First-principles data

| Crystal | Space group | Case | Method | Remark | Substitution energy E_sub [eV] |
|---|---|---|---|---|---|
| Ga-Al compound GaAl5 | P-3m1 | Ge-for-Ga substitution, on 1 of 4 sublattice sites | DFT (PBEsol) | - | 0.3 |
| Nb3Ni | Pm-3n | Cu substituting for Ni, 1 in 8 | DFT (r2SCAN) | - | 0.5 |
| GeSiC | I-4m2 | Ga-for-Si substitution, on 1 of 10 sublattice sites | DFT (r2SCAN) | - | -0.5 |
| Sn4SbAs2 | I-42m | Cd-for-Sb substitution, on 1 of 5 sublattice sites | mBEEF | doubtful: it includes the strain energy of another functional's geometry | -0.2 |
| PtPd3P | C2/m | Ag substituting for Pt, 1 in 6 | r2SCAN+SOC | doubtful: it includes the strain energy of another functional's geometry | 0.5 |
| ScNbAs | P4/nmm | Hf substituting for Sc, 1 in 8 | r2SCAN-L | doubtful: it includes the strain energy of another functional's geometry | 0.5 |
| Ca2PtNi3 | R-3m | Ti substituting for Ca, 1 in 8 | DFT (r2SCAN) | - | 0.5 |
| Yb7Au3 | P63mc | Y substituting for Yb (site 1 of 3), 1 in 28 | BEEF-vdW | doubtful: it includes the strain energy of another functional's geometry | 0.4 |
| V-Mo-Al compound V2Mo2Al3 | R-3m | W-for-Mo substitution, on 1 of 8 sublattice sites | hybrid DFT (HSE06) | - | 0.3 |
| Ga2SnBi2 | I4/mmm | Ag substituting for Bi, 1 in 10 | hybrid DFT (HSE06) | doubtful: it includes the strain energy of another functional's geometry | 0.1 |
| K2CuVS4 (potassium copper vanadium sulfide) | Fddd | As-for-S substitution, on 1 of 16 sublattice sites | r2SCAN+rVV10 | - | 2.4 |
| MgScSe2 | P-3m1 | N substituting for Se (next to 3 Mg and 3 Sc), 1 in 18 | DFT-LDA | doubtful: it includes the strain energy of another functional's geometry | 0.3 |
| orthorhombic CaVO3 | Pnma | Sc-for-Ca substitution, on 1 of 8 sublattice sites | DFT (PBEsol) | doubtful | 0.0 |
| Ba2PdCuN | P4/mmm | Cl substituting for N, 1 in 6 | PET-OMAD-S (machine-learned potential) | - | -0.7 |
| pyrite-type palladium dinitride | Pa-3 | Sn-for-Pd substitution, on 1 of 16 sublattice sites | optB88-vdW | doubtful: it includes the strain energy of another functional's geometry | 1.0 |
| Ta-Rh-Co compound Ta3RhCo8 | P2/m | Zr-for-Ta substitution (next to 10 Co and 2 Rh), on 1 of 6 sublattice sites | PET-OMAD-S (machine-learned potential) | - | 0.2 |